low-density a-InGaZnO4 (ρ = 5.24 g/cm³), Ga atom (bonded to 4 O; 3.71 Å from the defect) at an O vacancy holding one H (charge -1; as H on metal; the missing O was bonded to 2 Ga and 1 Zn; nearest metals Zn at 1.5 Å, Ga at 1.7 Å, Ga at 2.1 Å, In at 3.3 Å and In at 3.8 Å) by r2SCAN (remark: not checked against measurements; a learned potential made the glass; metals trap two of the electrons, and in HSE06 such forms are almost never as stable as charge +1; without the cell's charged background, about 0.2 eV higher per unit of positive charge; with the core hole its sign may differ) -> initial-state chemical shift of the Ga 1s binding energy from its mean in the defect-free film -0.14 eV, defect-induced initial-state shift in the Ga 1s binding energy of the same atom -0.19 eV
an extra N atom in amorphous MoN, mean over cells, most stable site half filled in equilibrium with ideal N2 gas by RPBE on rescaled r2SCAN geometries (remark: not checked against measurements; a most stable site has a host atom moved to another place, and a lower one may have been missed; a learned potential made the glass) -> log₁₀(P_gas/1 bar) at T = 25 °C 4.8, log₁₀(P_gas/1 bar) at T = 100 °C 5.6, log₁₀(P_gas/1 bar) at T = 400 °C 7.1